When a surface O atom (bonded to 2 La, and to Ta of the adsorbate; level with the adsorbate-free surface's top heavy atom) beside the adsorbed product of the step O-Ta(NMe2)4* + H2O → O-Ta(NMe2)3(OH)* + HNMe2 (earlier: Ta(NMe2)5 binds at O-H and loses NMe2 as HNMe2) on hydroxyl-terminated hexagonal La2O3(0001) with a surface OH density of 10.0 nm⁻² (surface coverage 0.83 nm⁻²) is calculated with r2SCAN+rVV10 (remark: one of several forms of this termination; the surface is metastable, as it has a lower form; the product may have lower forms), the bond length d(O-La) is 2.51 Å and the oxygen–tantalum bond distance to the adsorbate is 1.90 Å.
When wurtzite GaN with 8.33% Li and 16.7% Hf on the cation sublattice (σ = 0, single SQS configuration, Ga36Hf8Li4N48) is calculated with r2SCAN+rVV10, the average length of bonds to Li is 2.064 Å.
We ran CCSD(T)//ωB97X-D3(BJ) on gaseous Mo(CO) (name: carbonylmolybdenum) (remark: a ground state's spin is unsure) and found that its adiabatic electron affinity (AEA) is 1.03 eV.
We ran LAK on r2SCAN geometries on Fd-3m diamond containing 5.5×10²¹ cm⁻³ of substitutional As (3.12% of all C sites) (periodically repeated neutral dopants, lattice constants fixed at the undoped r2SCAN values, no SOC) (remark: the same calculation in HSE06 missed its lab check) and found that its electron optical mass (pristine host, rigid-band model, same carrier concentration) is 0.462 m0 and its unscreened plasma frequency ħω_p (rigid-band model of the undoped host, same electron density) is 4.07 eV.
When an O atom (in CH3O; bonded to C, and to Ti of the surface; accepting an H bond from O) of the adsorbed product of the step OH* + MeOH → OMe* + H2O on hydroxylated anatase TiO2(001) slab with 4.7 terminally bound OH per nm² of surface (surface coverage 0.78 nm⁻²) is calculated with r2SCAN+rVV10 (remark: the real surface's full reconstruction is left out; the product may have lower forms), the bond length d(O-C) is 1.43 Å, the adsorbate–surface O–Ti bond length is 1.83 Å, the accepted H-bond length (H···acceptor, O donor) is 1.59 Å and the vertical offset Δz from the highest non-H atom of the pre-adsorption surface is 0.0 Å.
We ran LAK with a full core hole on r2SCAN geometries on the mean spectrum of 8 random O atoms in gallium zinc oxide (amorphous, 2 Ga per 1 Zn) (pristine structure from quench run 3, 1 eV line broadening, absolute energy scale set by the measured peak of ZnO) (remark: such values missed their lab check; a learned potential made the glass) and found that its O K-edge absorption threshold (taken at a cross-section of 0.25 Mb) is 532.57 eV, its centroid energy of the O K-edge absorption spectrum between 528 and 548 eV is 538.78 eV and its E_peak of the O K-edge absorption (single peak) is 535.1 eV.
When C on O's site in alpha-Al2O3 in R-3c (net spin 1 μB at charge -1 and 0 μB at charge -2, in a metastable form at charge -1) is calculated with HISS, the ΔQ in the one-dimensional configuration coordinate diagram (-1/-2) is 1.60 amu^½ Å and the largest atom displacement on changing charge state, -1/-2 is 0.13 Å.
We ran r2SCAN+rVV10 on one H2O molecule in ZrSiO4 (amorphous) (at one cell's bottleneck, in a ring of 4 Zr, 3 Si and 7 O atoms, centred 2.29 Å from the nearest atom of the undisturbed glass, closest contact H to O 1.90 Å) (remark: a learned potential made the glass; for the intact gas, which may also react with the glass) and found that its distance covered in the barrier-crossing hop is 2.8 Å, its maximum net displacement of a glass atom in the jump over the barrier is 1.4 Å, its migration energy Em for that individual jump from its shallower side, computed with coarser settings is 0.35 eV and its single-jump Ea from the more stable side (coarser settings) is 0.86 eV.